We ran HISS on N on O's site with added H near the interface of amorphous SiO2 on amorphous InGaZnO4 (model 2) (6.4 Å into the amorphous InGaZnO4 from interface 1) (remark: one site in one model; a nearby site is lower; a lower state of another sort isn't counted; includes a wider rearrangement of the stack; not checked against measurements) and found that its binding energy of H relative to a free H atom (positive if bound), charge state +1 before and after binding is 3.44 eV.

We ran ωB97M-V//r²SCAN+rVV10 on the reaction Ga(OCH3)* + 2 F* → GaF2(OCH3)(g) at the added Ga atom (originally bonded to 6 F) on GaF3(01-12) with a single GaF3 unit added (2.01 nm² cell) (remark: not checked against measurements; a state may be metastable) and found that its E_des(etch product) is 3.46 eV.

We ran r2SCAN on a B–B defect pair (B_Si–B_C) in zincblende carborundum (3C polytype, charge +1, C3v symmetry, local vibrational mode: the highest of 2, degenerate, in a phonon gap) (remark: its lab check passed, but had no case like this; a nearby empty level may soften the modes too much; may depend on the cell's size and k-points) and found that its isotopic shift of the harmonic frequency on replacing both ¹¹B atoms of the defect with ¹⁰B is 5.8 cm^-1.

When a Cl atom (bonded to Hf of the surface; accepting an H bond from O) of reacted GeCl4 (split into Cl3Ge (on Hf and O) and Cl (on Hf)) on hydroxylated monoclinic HfO2(-111), with 2.3 terminal OH and 2.3 bridging OH per nm² (coverage 0.76 per nm²) is calculated with r²SCAN ΔSCF on r²SCAN+rVV10 geometries (remark: not checked against measurements; other products may be lower), the Cl 2p3/2 core-electron binding energy shift (ΔCEBE) relative to Cl bound to Ge in an isolated GeCl4 molecule is -3.63 eV, the initial-state term of ΔEB(Cl 2p3/2) relative to Cl attached to Ge in GeCl4 gas is -2.46 eV and the Cl 2p3/2 BE shift due to final-state effects, referenced to Cl bound to Ge in GeCl4 vapor is -1.17 eV.

We ran transition-state theory on HSE06-D3(BJ)//r²SCAN+rVV10 on the reaction O-H* + ZnMe2 → O-ZnMe* + CH4 (first ligand exchange) on rutile SnO2(110), hydroxylated with 4.7 terminal OH/nm² and 4.7 bridging OH/nm² (1.29 nm² cell) (remark: r2SCAN+rVV10 missed its lab check on barriers; sensitive to the slab's thickness) and found that its log10 of the surface reaction rate constant in s⁻¹, starting from the adsorbed state, at 300 °C is 9.8 and its log10 of the surface reaction rate constant in s⁻¹, starting from the adsorbed state, at 400 °C is 10.2.

When WF6 adsorbed on an α-cristobalite SiO2(101) slab carrying 4.9 NH2 per nm² (coverage 0.61 per nm², intact) is calculated with r²SCAN+rVV10 in VASP (remark: not checked against measurements; the surface is metastable, as it has a lower form), the adsorption energy, defined as E(adsorbate/surface) − E(surface) − E(free adsorbate) is -0.94 eV.

When one chlorine atom introduced into the amorphous TiN structure (mean over cells) is calculated with r2SCAN (remark: not checked against measurements; the glass itself settled at a site, which makes this unsure; a most stable site has a host atom moved to another place, and a lower one may have been missed; a site's energy may be too low, if the glass itself settled; a learned potential made the glass), the ZPE correction to the solution energy at the lowest-energy site, relative to gaseous Cl2 is 0.03 eV.

We ran LAK on r²SCAN geometries on a Zn atom (neighbours O at 1.97, 1.99 and 2.03 Å; nearest metal Zn at 2.54 Å; 4.5 Å from the defect) with the most spin in its sphere at an O vacancy holding one H (charge 0; as H on metal; the missing O was bonded to 2 Ga and 1 Zn; nearest metals Ga at 1.9 Å, Ga at 2.1 Å, Zn at 2.5 Å, Zn at 2.8 Å and Zn at 2.8 Å) in amorphous gallium-zinc oxide (1:5 Ga:Zn) (remark: a learned potential made the glass; it may ionize in a larger cell; this form is never the stable one in HSE06) and found that its s-orbital spin population in the atom's PAW sphere is 0.089 electrons, its p-projected spin density integrated over the atomic PAW sphere is 0.062 electrons and its nd↑ − nd↓ in the atom's PAW sphere is 0.004 electrons.

We ran HSE06 on a N–Al defect pair (N_O–Al_Zr) in monoclinic zirconium(IV) oxide (charge +3, spin 1/2, on the O site with 3 Zr at a mean 2.09 Å, about C1 symmetry, nucleus: N with 2 O at 1.30 to 1.35 Å, 1 Al at 1.92 Å and 1 Zr at 2.86 Å, part of the defect and with the most spin) and found that its isotropic ¹⁴N hfcc is 40.3 MHz, its ¹⁴N dipolar HFCC A_dip (A∥ = A_iso + 2A_dip) is 34.1 MHz, its ¹⁴N quadrupole coupling constant e²qQ/h is 4.73 MHz, its EFG asymmetry (Vxx − Vyy)/Vzz is 0.40, its Voronoi atomic spin population ρ is 0.563 electrons and its s-orbital spin population in the atom's PAW sphere is 0.021 electrons.

When a Zr–Hf defect pair (Zr_Al–Hf_Al) in wurtzite aluminium nitride (P6_3mc) (charge -1, spin 1/2, about Cs symmetry, nucleus: Al with 4 N at 1.88 to 1.90 Å, 5.41 Å from the atom with the most spin, mean of 2 alike) is calculated with HSE06, the e²qQ/h of ²⁷Al is 1.81 MHz, the EFG asymmetry (Vxx − Vyy)/Vzz is 0.27, the Voronoi atomic spin population ρ is 0.002 electrons, the s-orbital spin population in the atom's PAW sphere is 0.001 electrons and the p-projected spin magnetization within the atom's PAW sphere is 0.001 electrons.

We ran r²SCAN with HSE06 band edges + a polaron self-interaction correction on a K atom occupying a Ga lattice site in corundum-type gallium sesquioxide (remark: the host's gap may be too narrow; the carriers probably lie mostly on the host's atoms) and found that its (−/2−) defect level above the top of the valence band is 2.48 eV and its (−/2−) defect level below the bottom of the conduction band is 2.16 eV.

When a Ga atom (bonded to 4 O; to 5 O without the defect; 2.12 Å from the defect) at an O vacancy (charge +2; the missing O was bonded to 1 In and 2 Ga; nearest metals Ga at 2.1 Å, In at 2.2 Å, Ga at 2.6 Å, Ga at 2.8 Å and In at 3.6 Å) in amorphous indium-gallium oxide (2:1 In:Ga) is calculated with LAK on r²SCAN geometries (remark: such values missed their lab check; a learned potential made the glass; includes a lasting rearrangement of the glass), the C_Q(⁷¹Ga) is 36.6 MHz.